According to r2SCAN+SOC, CaGa6 (P4/mmm) (lattice fixed to that of SrGa6) has a density of states within about 0.2 eV of the Fermi level of 0.302 states/eV per atom. At the BEEF-vdW level, barium disilicide (P6/mmm) (under uniaxial strain of +1% in the [11-20] direction, other dimensions fixed) shows a density of states within about 0.2 eV of the Fermi level of 0.636 states/eV per atom, a mean Fermi velocity of 5.414 10⁵ m/s, an energy relative to the unstrained cell of 0.131 meV/atom and a uniaxial stress, positive in tension of 0.143 GPa. At the DFT-PBEsol level, BaRh3B2 (P6/mmm) ((0001) in-plane biaxial strain of +2%) shows a density of states within about 0.2 eV of the Fermi level of 0.286 states/eV per atom, an energy relative to the unstrained cell of 13.09 meV/atom and a mean in-plane stress, positive in tension of 7.479 GPa. According to HSEsol+SOC, TiW2C2 (Immm) has a density of states within about 0.2 eV of the Fermi level of 0.325 states/eV per atom. At the DFT-r2SCAN level, LaRuSn (P4/nmm) shows a density of states within about 0.2 eV of the Fermi level of 0.947 states/eV per atom, a Drude plasma energy (mean over directions) of 2.707 eV, a Drude plasma energy (in the basal plane) of 2.668 eV, a Drude plasma energy (along c) of 2.783 eV, a resistivity times mean free path, ρλ (mean over directions) of 16.79 10⁻¹⁶ Ω m² and a resistivity times mean free path, ρλ (in the basal plane) of 16.32 10⁻¹⁶ Ω m². According to DFT-HSE06, TaAlCo4 (F-43m) (lattice fixed to that of TaNiCo4) has a density of states within about 0.2 eV of the Fermi level of 0.594 states/eV per atom. At the DFT-HSE06 level, TaPdGeSi (Pmn21) shows a density of states within about 0.2 eV of the Fermi level of 0.384 states/eV per atom, a shear modulus (Hill average) of 46.85 GPa, a Young's modulus (Hill average) of 128.0 GPa, a Poisson's ratio (Hill average) of 0.366, a longitudinal speed of sound in a polycrystal of 4.689 km/s and a transverse speed of sound in a polycrystal of 2.154 km/s. At the DFT (LDA) level, InBi (P4/nmm) (+2.4% biaxial strain in the (001) plane) (remark: doubtful) shows a density of states within about 0.2 eV of the Fermi level of 0.365 states/eV per atom and an energy relative to the unstrained cell of 6.314 meV/atom. At the WC level, CuGaAl (P4/nmm) shows a density of states within about 0.2 eV of the Fermi level of 0.286 states/eV per atom. According to DFT-HSE06, ditungsten nitride (P63/mmc) (biaxially strained by +4.5% in the (10-10) plane, cell otherwise fixed) has a density of states within about 0.2 eV of the Fermi level of 0.447 states/eV per atom, an energy relative to the unstrained cell of 122.4 meV/atom and a mean in-plane stress, positive in tension of 32.46 GPa. At the r2SCAN+SOC level, Ti2Au (I4/mcm) shows a density of states within about 0.2 eV of the Fermi level of 1.303 states/eV per atom. According to rSCAN, MoAlSi (P3212) has a density of states within about 0.2 eV of the Fermi level of 0.509 states/eV per atom.